Simulation summary

PBE0-D3(BJ)/SMD//B3LYP-D4 with 12 explicit outer waters gives the aqueous half-reaction [CrOF4(OH)]⁻ + 3 H⁺ + 3 e⁻ ⇌ [CrF4(H2O)2]⁻ (remark: the method's mean absolute error on like measurements is 0.19 V; a relaxation didn't converge; a species often fell apart among outer waters) an E° vs SHE of 2.41 V.
ωB97M-V/C-PCM//B3LYP-D4 with no outer waters and a literature proton hydration energy predicts that the redox pair [IrCl3(H2O)3]⁺/[IrCl3(H2O)3]⁰ (aqueous, n = 1) (remark: the same calculation in ωB97M-V/SMD missed its lab check) has an E° vs SHE of 2.51 V.
ωB97M-V/SMD//B3LYP-D4 with no outer waters gives the half-cell reaction [SnF(OH)4(H2O)]⁻ + 2 H⁺ + 2 e⁻ ⇌ [SnF(OH)2]⁻ + 3 H2O (aqueous) (remark: this method missed its lab check; the method's mean absolute error on like measurements is 0.49 V) an E° vs SHE of 0.26 V.
r2SCAN-D4/SMD//B3LYP-D4 with no outer waters and a literature proton hydration energy gives the aqueous half-reaction [Cu(C2H2O2S)(H2O)3] + e⁻ ⇌ [Cu(C2H2O2S)(H2O)2]⁻ + H2O (ligand, in any protonation state: thioglycolate) (remark: the same calculation in ωB97M-V/SMD missed its lab check; the method's mean absolute error on like measurements is 0.26 V) an E° vs SHE of -0.33 V.
PBE0-D3(BJ)/SMD//B3LYP-D4 with no outer waters and a literature proton hydration energy gives the redox pair [Fe(C2O4)(H2O)4]⁺/[Fe(C2O4)(H2O)4]⁰ (aqueous, n = 1) (ligand, in any protonation state: oxalate) (remark: the same calculation in ωB97M-V/SMD missed its lab check; the method's mean absolute error on like measurements is 0.38 V) an E° vs SHE of 0.88 V.
LC-ωPBE-D3(BJ)/SMD//B3LYP-D4 with no outer waters and a literature proton hydration energy predicts that the aqueous half-reaction [Fe(H3SiO4)(H2O)5]²⁺ + e⁻ ⇌ [Fe(H3SiO4)(H2O)5]⁺ (ligand, in any protonation state: silicate) (remark: the same calculation in ωB97M-V/SMD missed its lab check; the method's mean absolute error on like measurements is 0.44 V) has an E° vs SHE of 1.18 V.
LC-ωPBE-D3(BJ)/SMD//B3LYP-D4 with no outer waters predicts that the electrode reaction [MoO(OH)2(H2O)3]⁺ + H⁺ + e⁻ ⇄ [Mo(OH)3(H2O)3]⁺ in aqueous media (remark: the same calculation in ωB97M-V/SMD missed its lab check; the method's mean absolute error on like measurements is 0.44 V) has an E° vs SHE of -0.02 V.
r2SCAN-D4/SMD//B3LYP-D4 with no outer waters predicts that the aqueous half-reaction [MoO3(OH)]⁻ + H2O + H⁺ + e⁻ ⇌ [MoO(OH)4]⁻ (remark: the same calculation in ωB97M-V/SMD missed its lab check; the method's mean absolute error on like measurements is 0.26 V) has an E° vs SHE of -0.50 V.
r2SCAN-D4/SMD//B3LYP-D4 with 12 explicit outer waters predicts that the aqueous half-reaction [Ce(H2O)9]⁴⁺ + e⁻ ⇌ [Ce(H2O)8]³⁺ + H2O (remark: the method's mean absolute error on like measurements is 0.30 V; Ce's f orbital was held fixed, which can move it by several kJ/mol) has an E° vs SHE of 1.16 V.
PBE0-D3(BJ)/SMD//B3LYP-D4 with no outer waters and a literature proton hydration energy gives the aqueous half-reaction [Cu(C2O4)2(H2O)]²⁻ + e⁻ ⇌ [Cu(C2O4)2]³⁻ + H2O (ligand, in any protonation state: oxalate) (remark: the same calculation in ωB97M-V/SMD missed its lab check; the method's mean absolute error on like measurements is 0.38 V) an E° vs SHE of -0.64 V.
ωB97M-V/SMD//B3LYP-D4 with 12 explicit outer waters gives the aqueous half-reaction [Cu(C2H7NO)(H2O)4]²⁺ + e⁻ ⇌ [Cu(C2H7NO)(H2O)]⁺ + 3 H2O (ligand, in any protonation state: ethanolamine) (remark: the method's mean absolute error on like measurements is 0.19 V) an E° vs SHE of -0.02 V.
ωB97M-V/C-PCM//B3LYP-D4 with no outer waters and a literature proton hydration energy gives the aqueous half-reaction [RuF(H2O)5]³⁺ + e⁻ ⇌ [RuF(H2O)5]²⁺ (remark: the same calculation in ωB97M-V/SMD missed its lab check) an E° vs SHE of 3.55 V.